| crystal | symmetry | theory | result |
|---|---|---|---|
| In7Sn3 | No. 12 | DFT (r2SCAN) | unscreened plasma energy of free electrons 6.05 eV; least unscreened plasma energy over polarisations 5.39 eV; lowest plasmon 11.79 eV; plasmonic quality −ε1/ε2 at 633 nm 1.4; sunlight absorbed by an opaque piece 17 %; daylight through a 10 nm film 15 % |
| W2Fe3Co | P63/mmc | DFT (r2SCAN) | unscreened plasma energy of free electrons 2.59 eV; least unscreened plasma energy over polarisations 2.44 eV; lowest plasmon 9.47 eV; sunlight absorbed by an opaque piece 39 %; daylight through a 10 nm film 14 %; width of hyperbolic range 0.00 eV |